When a (101)-oriented orthorhombic CaAuGa surface (space group Pnma, no. 62) is calculated with r2SCAN, the surface energy is 0.74 J/m2.
When hexagonal GdInO₃ is calculated with Boltzmann equation in r²SCAN, the mean width of the phonons, as a share of their frequency, in r2SCAN at 300 K is 1.9 %.
We ran r²SCANh on orthorhombic LiCaSb (space group Pnma, no. 62) and found that its magnetic moment is 0.00 μB/atom.
When cubic La₃YO₆ (space group Ia-3, no. 206) is calculated with r²SCAN with the gap of HSE06, with independent particles, the highest principal long-wave refractive index is 1.94 and the energy of the single oscillator that stands for its dispersion is 9.7 eV.
We ran r²SCAN+rVV10 on Ba2MnSe3 (space group Pnma) and found that its density is 5.22 g/cm³, its energy above competing phases is -36 meV/atom and its cohesive energy is 4.61 eV/atom.
We ran r²SCAN+rVV10 on rhombohedral CuSbS₃ (space group R-3, no. 148) and found that its lattice thermal conductivity along a at 300 K by the Boltzmann equation in r2SCAN is 17.60 W/(m K), its lattice thermal conductivity along b at 300 K by the Boltzmann equation in r2SCAN is 17.60 W/(m K), its lattice thermal conductivity along c at 300 K by the Boltzmann equation in r2SCAN is 2.20 W/(m K), its free path beyond which half of the heat is carried at 300 K by the Boltzmann equation in r2SCAN is 117.4 nm, its mean lattice thermal conductivity with one isotope of each element at 300 K by the Boltzmann equation in r2SCAN is 12.62 W/(m K) and its share of the heat-carrying phonons' scattering that is by four-phonon collisions at 300 K by the Boltzmann equation in r2SCAN is 8.9 %.
When kappa-Al₂O₃ (temperature: 300, grain: 20) is calculated with r2SCAN, the lattice thermal conductivity in its best direction at 300 K by the Boltzmann equation in r2SCAN is 10.17 W/(m K), the mean lattice thermal conductivity with one isotope of each element at 300 K by the Boltzmann equation in r2SCAN is 8.34 W/(m K), the share of the heat-carrying phonons' scattering that is by four-phonon collisions at 300 K by the Boltzmann equation in r2SCAN is 12.6 %, the free path beyond which half of the heat is carried at 300 K by the Boltzmann equation in r2SCAN is 31.5 nm, the lattice thermal conductivity along a at 300 K by the Boltzmann equation in r2SCAN is 10.17 W/(m K) and the lattice thermal conductivity along b at 300 K by the Boltzmann equation in r2SCAN is 8.14 W/(m K). As measured, Al2O3 (corundum, R-3c) has a thermal conductivity of 0.3 W/(cm K) (in the basal plane, 298 K).
We ran r²SCAN+U on triclinic Fe₂GeO₅ (space group P-1, no. 2) and found that its free path beyond which half of the heat is carried at 300 K by the Boltzmann equation in r2SCAN+U is 78.8 nm, its share of the heat-carrying phonons' scattering that is by four-phonon collisions at 300 K by the Boltzmann equation in r2SCAN+U is 3.8 % and its share of the lattice thermal conductivity in r2SCAN+U at 300 K that is left in grains of 50 nm is 45.6 %.
When Zr3NbC4 (space group Pm-3m) is calculated with G0W0 from r²SCAN, the lifetime of electrons at 2 eV by G0W0 is 8.3 fs, the inelastic mean free path of electrons at 2 eV by G0W0 is 4.8 nm, the inelastic mean free path of electrons at 5 eV by G0W0 is 1.3 nm, the lifetime of holes at 2 eV by G0W0 is 17.8 fs and the inelastic mean free path of holes at 2 eV by G0W0 is 12.6 nm.
When a (110)-oriented rocksalt TaN surface is calculated with r2SCAN (remark: perhaps lowered by a distortion), the surface energy is 1.62 J/m2.
We ran r2SCAN on Ti3Cu3O (space group Fd-3m) and found that its density is 6.68 g/cm³, its energy above competing phases is 4 meV/atom, its cohesive energy is 4.99 eV/atom and its states at Fermi level is 0.59 per eV per atom.
We ran r2SCAN on monoclinic BeSiAsP (space group Cc, no. 9) and found that its density is 3.34 g/cm³, its energy above competing phases is 4 meV/atom and its cohesive energy is 4.05 eV/atom.
When NaTi(HPO4)(PO4) (space group Pc) is calculated with r²SCAN+U, the density is 3.00 g/cm³ and the energy above competing phases is 62 meV/atom.
When tetragonal Zn₄TeSe₃ (space group I-42m, no. 121) is calculated with HSE06, the formation energy is -0.80 eV/atom.
We ran HSE06 on cubic Ti₃WN₄ (space group Pm-3m, no. 221) and found that its volume is 9.4 Å³/atom.
When rhombohedral MgZrO₃ (space group R-3, no. 148) is calculated with HSE06, of the electrons alone, at long wavelengths, the birefringence is 0.138 and the refractive index is 1.918.
We ran r²SCAN, harmonic on orthorhombic YGaN₂ (space group Pna2₁, no. 33) and found that its top of the phonon spectrum by r2SCAN is 708 cm⁻¹, its lowest phonon among the waves that double the cell (negative if imaginary) by r2SCAN is 52 cm⁻¹, its ratio of the lowest phonon gap's upper edge to its lower (1 if there is no gap) by r2SCAN is 1.22 and its harmonic heat capacity per volume at 298 K by r2SCAN is 2.222 MJ/(m³·K).
We ran r2SCAN on tetragonal Hf₂TiN₃ (space group I4/mmm, no. 139) and found that its density is 11.21 g/cm³, its energy above competing phases is 31 meV/atom, its cohesive energy is 7.19 eV/atom and its states at Fermi level is 0.34 per eV per atom.
When AlGeAs (space group R3m) is calculated with r2SCAN, the lattice thermal conductivity in its best direction at 300 K by the Boltzmann equation in r2SCAN is 53.39 W/(m K).
We ran Boltzmann equation in r²SCAN+rVV10 on tetragonal GaAlSb₂ (space group I-42d, no. 122) (temperature: 300) and found that its mean lattice thermal conductivity at 300 K by the Boltzmann equation in r2SCAN is 41.79 W/(m K), its lattice thermal conductivity in r2SCAN with dispersion forces at 300 K in the worst direction is 39.77 W/(m K), its ratio of the lattice thermal conductivity in r2SCAN with dispersion forces at 300 K in the best direction to that in the worst is 1.08, its mean width of the phonons, as a share of their frequency, in r2SCAN with dispersion forces at 300 K is 0.4 % and its share of the lattice thermal conductivity that is tunnelling between modes at 300 K by the Boltzmann equation in r2SCAN is 0.37 %.
When orthorhombic Sr₂Zn₇ (space group Cmcm, no. 63) is calculated with r2SCAN, the magnetic moment is 0.00 μB/atom.
We ran r2SCAN on rhombohedral Ba₃Sc₄O₉ (space group R-3, no. 148) (temperature: 300) and found that its lattice thermal conductivity in its best direction at 300 K by the Boltzmann equation in r2SCAN is 2.80 W/(m K), its mean lattice thermal conductivity with one isotope of each element at 300 K by the Boltzmann equation in r2SCAN is 2.74 W/(m K), its share of the heat-carrying phonons' scattering that is by four-phonon collisions at 300 K by the Boltzmann equation in r2SCAN is 11.9 %, its free path beyond which half of the heat is carried at 300 K by the Boltzmann equation in r2SCAN is 4.6 nm, its lattice thermal conductivity along a at 300 K by the Boltzmann equation in r2SCAN is 2.80 W/(m K) and its lattice thermal conductivity along b at 300 K by the Boltzmann equation in r2SCAN is 2.80 W/(m K).
When hexagonal Ta₅Si₃N (space group P6₃/mcm, no. 193) is calculated with PBEsol, the density is 13.07 g/cm³, the energy above competing phases is 18 meV/atom and the states at Fermi level is 0.35 per eV per atom.
We ran HSE06 on trigonal SrZn₂As₂ (space group P-3m1, no. 164) (temperature: 300, grain: 1) and found that its lattice thermal conductivity along c at 300 K by the Boltzmann equation in HSE06 is 3.32 W/(m K).